Task: estimate the MACE-MPA-0 (machine-learned potential) result for antimony substituting for gallium in MAX-phase V2GaC (1-in-8 replacement).
Answer: substitution energy 0.44 eV

Task: estimate the PBEsol result for tantalum substituting for zinc in chalcopyrite zinc tin arsenide (1-in-8 replacement).
Answer: substitution energy 2.20 eV

Task: estimate the MACE-MPA-0 (machine-learned potential) result for zinc substituting for nickel in Ni2GaSi [P4/mmm, No. 123] (1-in-16 replacement) (remark: doubtful: it relaxed to a cell whose proportions differ from the given one's by over 8%).
Answer: substitution energy 1.78 eV

Q: What does BEEF-vdW give for tin substituting for aluminum in La3Al2O7 [I4/mmm, No. 139] (1-in-8 replacement) (remark: doubtful: it includes the strain energy of another functional's geometry)?
A: The substitution energy is 6.97 eV.

Task: estimate the vdW-DF2 result for arsenic substituting for phosphorus in Pd5ZnP [P4/mmm, No. 123] (1-in-4 replacement) (remark: doubtful: it includes the strain energy of another functional's geometry).
Answer: substitution energy 0.49 eV

Task: estimate the r2SCAN result for Te substituting for S (6-fold site) in ikunolite (Bi4S3) [R-3m] (1 in 12) (remark: doubtful: it includes the strain energy of another functional's geometry).
Answer: substitution energy 0.80 eV

Task: estimate the PET-OMat-S (machine-learned potential) result for palladium substituting for platinum in Nb7Pt [R-3m, No. 166] (1-in-4 replacement).
Answer: substitution energy 0.84 eV

Q: What does MACE-MPA-0 (machine-learned potential) give for Si substituting for Ga (site 2 of 2) in ZnGa4Al5 [P-1] (1 in 20) (remark: doubtful)?
A: The substitution energy is 0.47 eV.

Task: estimate the MACE-MPA-0 (machine-learned potential) result for Al substituting for Zn (next to 12 Zn) in TaZn7 [Fm-3m] (1 in 28).
Answer: substitution energy 0.18 eV

Task: estimate the r2SCAN+rVV10 result for Fe substituting for Cu in RhCuSe4 [P2/m] (1 in 4) (remark: doubtful: it includes the strain energy of another functional's geometry).
Answer: substitution energy 0.06 eV

Task: estimate the HSE06 result for Hg substituting for Cd in K2NaCdF6 [I4/m] (1 in 4) (remark: doubtful: it includes the strain energy of another functional's geometry).
Answer: substitution energy 1.41 eV

Q: What does PET-OMAD-S (machine-learned potential) give for Pb substituting for Ge in Ag2GeSeTe2 [Cm] (1 in 6)?
A: The substitution energy is 0.22 eV.

Task: estimate the MS-B86bl result for calcium substituting for strontium in SrMgPt2Zn [I-4m2, No. 119] (1-in-5 replacement) (remark: doubtful: it includes the strain energy of another functional's geometry).
Answer: substitution energy -0.06 eV

Task: estimate the r2SCAN result for tin substituting for aluminum (site 4 of 5) in InAl5As4Sb2 [P3m1, No. 156] (1-in-20 replacement).
Answer: substitution energy 1.45 eV

Task: estimate the r2SCAN+rVV10 result for niobium substituting for tantalum in Ba3LaTa2O9 [P-3m1, No. 164] (1-in-6 replacement).
Answer: substitution energy 0.35 eV

Q: What does MACE-MPA-0 (machine-learned potential) give for arsenic substituting for oxygen (4-fold site) in orthorhombic perovskite lanthanum yttrium oxide (1-in-24 replacement)?
A: The substitution energy is 6.56 eV.